First-principles data

With r²SCAN + Landauer transport, we obtain for interstitial nitrogen in the (101)[010] symmetrical tilt boundary of θ-phase CuAl2 (solute coverage 1.08 atoms/nm²) (remark: this method missed its lab check on pure metals' clean boundaries; a lower structure of the clean boundary exists; may not be converged) an additional specific resistance due to the solute of 0.054 fΩ m², a resistance–area product (RA) of 0.723 fΩ m², a mean electron reflectance of 41.4 % and an area-normalised Landauer conductance, G/A of 0.5727 ×10¹⁵ S/m².
Calculations on a Zn atom (bonded to 4 O; 3.80 Å from the defect) at an O vacancy (charge 0; the missing O was bonded to 2 Ga and 1 Zn; nearest metals Ga at 1.5 Å, Ga at 1.6 Å, Zn at 2.1 Å, Zn at 3.4 Å and Ga at 3.5 Å) in amorphous In-Ga-Zn oxide (In:Ga:Zn = 1:2:1) with LAK on r²SCAN geometries (remark: such values missed their lab check; a learned potential made the glass) yield a ⁶⁷Zn quadrupolar coupling constant C_Q of -16.4 MHz.
With HISS, we obtain for an oxygen vacancy in ferroelectric orthorhombic hafnium oxide (O site with Hf coordination number 4 and average bond distance 2.18 Å, supercell moment 0 μB for charge 0, 1 μB for charge -1) (remark: such values missed their lab check) a luminescence band width at 0 K for capture of a hole by the defect with charge -1 of 0.49 eV.
Calculations on the reaction Ru(chd)(CO)3 → Ru(chd)(CO)3* (between the inhibitors; Ru(chd)(CO)3 = tricarbonyl(1,3-cyclohexadiene)ruthenium) at a full inhibitor layer of 3-hexyne (bound by hexyne → C6H9* + ½ H2; 3.2 per nm²), less one molecule per cell, on clean (0001) facet of Ru (1.57 nm² supercell, gas pressure 10 Pa) with transition-state theory on r²SCAN+rVV10 (remark: not checked against measurements; from a constrained structure, not a true saddle; other bonds change too; the inhibitors move aside, over an unknown barrier; the top may be a constrained point on the way into the layer; with estimated vibrations) yield a log10 of the backward rate constant (s⁻¹) at 250 °C of -12.2.
Calculations on benzotriazole adsorbed on hydroxylated monoclinic ZrO2(-111), with 4.5 bridging OH per nm² (molecular adsorption, coverage 0.75 nm⁻²) with RPBE-D3//r²SCAN+rVV10 (remark: not checked against measurements; at best metastable, as a reacted form is lower in r2SCAN+rVV10; a bond of the surface opens) yield an electronic adsorption energy ΔE_ads, exothermic negative of -1.31 eV.
With B2GP-PLYP-D3(BJ)//ωB97X-D3(BJ), we obtain for gas-phase Mo(CO)⁺ production via e⁻ + Mo(CO)(PF3) → Mo(CO)⁺ + PF3 + 2e⁻ (remark: not checked against measurements; a ground state's spin is unsure) a thermodynamic threshold energy at 0 K of 8.17 eV.
With rev-vdW-DF2, we obtain for AlMe2Cl adsorbed on bare TiN(111), ending in Ti (molecular adsorption, coverage 1.08 nm⁻²) (remark: the program warned about an electronic state; may include a change of the slab's magnetic state; at best metastable, as a reacted form is lower in r2SCAN+rVV10) a d_min(Al_ads-Ti_surf) of 2.65 Å.
With r²SCAN-D4//PBE0-D3(BJ), we obtain for the gas-phase reaction SiCl3OC(CH3)(CHC(CH3)(O)) → CH3C(O)CHCCH2 + SiCl3OH (remark: the same calculation in ωB97M-V missed its lab check on main-group barriers) a single-step activation enthalpy at 298 K of 295.4 kJ mol⁻¹.